First-principles data

TiSn₂S₃Se₃ [No. 156], neutral oxygen at an interstitial site (Oᵢ), 36-atom supercell, referenced to the pure elements
functional: r²SCAN
remark: doubtful: it includes the strain energy of another functional's geometry
E_f: -0.36 eV

Si₃C [No. 156], neutral antisite carbon on the silicon sublattice (CSi) (site 3 of 9), 36-site supercell, μ_C at the C-rich limit
functional: PET-MAD-S 1.6 (machine-learned potential)
E_f: -0.69 eV